Calculated properties

| compound | space group | functional | result |
|---|---|---|---|
| hexagonal ScRuGa | P-62m, no. 189 | DFT (r2SCAN) | volume 16.2 Å³/atom |
| monoclinic Pb2PdBr6 | P21/c, no. 14 | r2SCAN+rVV10 | bulk/shear modulus ratio 2.54; speed of longitudinal sound waves 2.59 km s⁻¹; transverse elastic wave velocity v_t 1.31 km s⁻¹; Debye-averaged speed of sound 1.47 km s⁻¹; Debye temperature 143 K; glass limit of κ_lat 0.31 W/m-K |
| monoclinic Cu2MgF8 | P21/c, no. 14 | DFT (r2SCAN) | mean atoms-in-molecules (AIM) charge on Cu 1.62 e; mean atoms-in-molecules (AIM) charge on Mg 1.81 e; mean atoms-in-molecules (AIM) charge on F -0.63 e |
| tetragonal BaMg2IrZn | P4/mmm, no. 123 | DFT (r2SCAN) | density of states at the Fermi level with spin-orbit coupling 0.48 per eV per atom |
| rhombohedral BiRhF6 | R-3, no. 148 | DFT (r2SCAN) | second-order elastic constant C11 40.5 GPa; second-order elastic constant C12 6.9 GPa; second-order elastic constant C13 24.6 GPa; second-order elastic constant C33 61.7 GPa; second-order elastic constant C44 33.9 GPa; second-order elastic constant C14 -13.9 GPa |
| tetragonal Ga3Bi | P4mm, no. 99 | DFT (r2SCAN) | average Bader volume of Ga 20.0 Å^3; average Bader volume of Bi 30.6 Å^3 |
| CaLaGe3 | Cmcm | DFT (r2SCAN) | La 5d electron count per atom (filled states) 2.1; La 5d-band center vs. E_F (occupied states) -2.35 eV; La 4f electron count per atom (filled states) 0.2; La 4f-band center vs. E_F (occupied states) -1.33 eV; Ge 4s electron count per atom (filled states) 1.4; Ge 4s-band center vs. E_F (occupied states) -8.62 eV |
| La2RuZn16 | R3m | DFT (r2SCAN) | ε_2 at 0.5 eV excluding the intraband (Drude) term 118; ε_2 at 0.75 eV excluding the intraband (Drude) term 73; ε_2 at 1 eV excluding the intraband (Drude) term 54; ε_2 at 1.25 eV excluding the intraband (Drude) term 39; ε_2 at 1.5 eV excluding the intraband (Drude) term 33; ε_2 at 2 eV excluding the intraband (Drude) term 25 |